## In2AlPAs2 (space group P-3m1, No. 164)
DFT-LDA results
D(E) averaged from about 0.2 eV below to about 0.2 eV above EF: 0.501 states/eV per atom

## C2H6Hg (space group P2_1/c, No. 14), +3.38% shear deformation between [001] and [010]
r²SCAN+D3(BJ)-ATM results
E(ε) − E(0): 0.268 meV per atom
shear stress: 0.206 GPa

## Pd5AuP (space group P4/mmm, No. 123)
PET-MAD-S 1.6 (machine-learned potential) results
Hill shear modulus: 49.48 GPa
Hill-averaged Young's modulus: 134.6 GPa
elastic stiffness coefficient c11: 218.5 GPa
elastic stiffness coefficient c12: 147.0 GPa
elastic stiffness coefficient c13: 115.2 GPa
elastic stiffness coefficient c33: 253.1 GPa

## MnCuSi2 (space group P2_1, No. 4)
PET-OMat-S (machine-learned potential) results
Hill shear modulus: 83.45 GPa
Hill-averaged Young's modulus: 215.6 GPa
νH: 0.292
speed of sound (longitudinal, polycrystalline): 6.806 km/s
S-wave velocity of the polycrystalline material: 3.692 km/s
Debye temperature from elastic constants: 538.0 K

## Al4Ni3Ag (space group P-4m2, No. 115), -0.8% uniaxial deformation along [001]
SCAN+rVV10 results
D(E) averaged from about 0.2 eV below to about 0.2 eV above EF: 0.336 states/eV per atom

## Ca4Cu2S5O (space group C2/m, No. 12)
SOGGA results
remark: doubtful: it includes the strain energy of another functional's geometry
E_f: -1.5 eV atom⁻¹

## Mn5Co6Ge (space group Immm, No. 71), +1% uniaxial deformation along [001]
DFT (PBEsol) results
distance from cobalt to the furthest atom in its first coordination sphere: 2.468 Å
strain averaged over the two transverse directions: -0.257 %

## NaClF (space group I4/mmm, No. 139), (110) in-plane biaxial strain of +1.6%, no out-of-plane cell relaxation
mBEEF results
conduction-band effective mass: 1.23 m0

## Ba2MnB2O6 (space group C2/m, No. 12), ↑↓↑↓ spin stacking of (110) planes
hybrid DFT (HSE06) results
theoretical band gap: 5.2 eV

## CoPt2Ni9 (space group P4/mmm, No. 123)
DFT (PBEsol) results
ρ: 12.03 g/cm³
mean nearest-neighbour distance: 2.477 Å
a: 3.562 Å
lattice constant c: 10.63 Å
average Pt-site bond length (12 nearest neighbors): 2.540 Å

## NbVB6 (space group Cm, No. 8), lattice fixed to that of MnVB6
DFT (r2SCAN) results
D(E) averaged from about 0.2 eV below to about 0.2 eV above EF: 0.139 states/eV per atom

## Au3Sn (space group Fm-3m, No. 225)
TM results
volume: 19 Å^3/atom